Computed values

r2SCAN meta-GGA run on AgCu6O8 (Pmn21) finished: formation energy from the elements = -0.61 eV atom⁻¹
r2SCAN meta-GGA run on Y2ThNi2 (C2/m) finished: formation energy from the elements = -0.32 eV atom⁻¹
r2SCAN meta-GGA run on hexagonal Ge2MoN4 (P6_3/mmc) finished: formation energy from the elements = -0.35 eV atom⁻¹
r2SCAN meta-GGA run on triclinic Ca17CuMo5O36Re (P1) finished: formation energy from the elements = -2.83 eV atom⁻¹
r²SCAN+rVV10 run on monoclinic AgBa2Br3 (P2_1/m) finished: formation energy from the elements = -1.85 eV atom⁻¹
HSE06 hybrid DFT run on triclinic AgAl16Ga7In8O48 (P1) finished: formation energy from the elements = -2.31 eV atom⁻¹
r2SCAN meta-GGA run on cubic CaB6 (calcium boride) (Pm-3m), ISPIN = 1 finished: formation energy from the elements = -0.48 eV atom⁻¹; vs lab value: CaB6 (Pm-3m): formation enthalpy = -28.6 kcal/mol (298 K)
r²SCAN+rVV10 run on monoclinic AgInSSe (C2) finished: formation energy from the elements = -0.53 eV atom⁻¹
r²SCAN+rVV10 run on tetragonal CuRbTe (P4/nmm) finished: formation energy from the elements = -0.59 eV atom⁻¹
r2SCAN meta-GGA run on monoclinic K3PoSc3Se5 (Cm) finished: formation energy from the elements = -1.75 eV atom⁻¹
r2SCAN meta-GGA run on alpha-manganese monotelluride finished: formation energy from the elements = -0.56 eV atom⁻¹; vs lab value: formation enthalpy = -111.3 kJ/mol (NiAs type)
r²SCAN+rVV10 run on ZnSiO3 (Pnma) finished: formation energy from the elements = -2.45 eV atom⁻¹; vs lab value: ZnSiO3 (phase not stated): formation enthalpy = -1260 kJ/mol (298 K)
r2SCAN meta-GGA run on tetragonal AlPt7 (P4/mbm) finished: formation energy from the elements = -0.37 eV atom⁻¹
r2SCAN meta-GGA run on trigonal Hg2NTi2 (P-3m1) finished: formation energy from the elements = -0.88 eV atom⁻¹
r²SCAN+rVV10 run on cubic Os8Sc3Sn2Ta3 (Pm-3m) finished: formation energy from the elements = -0.41 eV atom⁻¹
GGA-PBEsol run on cubic CoTi2 (Fd-3m) finished: formation energy from the elements = -0.30 eV atom⁻¹
r2SCAN meta-GGA run on Cu3Ga4PS6 (R3) finished: formation energy from the elements = -0.69 eV atom⁻¹
r2SCAN meta-GGA run on trigonal C3Sc2Tl2Zr2 (P-3m1) finished: formation energy from the elements = -0.72 eV atom⁻¹
r2SCAN meta-GGA run on tetragonal I2La2O7Ta2 (P4_2/m) finished: formation energy from the elements = -3.01 eV atom⁻¹
r²SCAN+rVV10 run on hexagonal AsHgK (P6_3/mmc) finished: formation energy from the elements = -0.45 eV atom⁻¹
HSEsol run on triclinic AgCd3GdHg7Se8Te4 (P1) finished: formation energy from the elements = -0.51 eV atom⁻¹
r2SCAN meta-GGA run on tetragonal Ba5F2O11Sc2Ti2 (I4/mmm) finished: formation energy from the elements = -3.54 eV atom⁻¹
r2SCAN meta-GGA run on cubic AuLi2Pd (Fm-3m) finished: formation energy from the elements = -0.49 eV atom⁻¹
r²SCAN+U+rVV10 run on monoclinic Fe2O3 (diiron trioxide) (C2/m) finished: formation energy from the elements = -1.66 eV atom⁻¹; vs lab value: Fe2O3 (hematite, R-3c): formation enthalpy = -824.4 kJ/mol (298 K)
optB86b-vdW run on triclinic F35MoNa6Nb5O (P1) finished: formation energy from the elements = -3.10 eV atom⁻¹
r2SCAN meta-GGA run on rhombohedral AsSc2Se (R-3m) finished: formation energy from the elements = -1.76 eV atom⁻¹
r2SCAN meta-GGA run on Zr5N6 (C2/m) finished: formation energy from the elements = -1.84 eV atom⁻¹
r2SCAN meta-GGA run on rhombohedral O4Rh2Tl (R-3m) finished: formation energy from the elements = -0.89 eV atom⁻¹
r2SCAN meta-GGA run on β-silver orthovanadate finished: formation energy from the elements = -1.20 eV atom⁻¹
r2SCAN meta-GGA run on hexagonal B3C3N2 (P-6m2) finished: formation energy from the elements = -0.59 eV atom⁻¹
HSE06 hybrid DFT run on Pd16Se7 (I-43m) finished: formation energy from the elements = -0.34 eV atom⁻¹
r2SCAN meta-GGA run on cubic Ir2MgS4 (Fd-3m) finished: formation energy from the elements = -0.81 eV atom⁻¹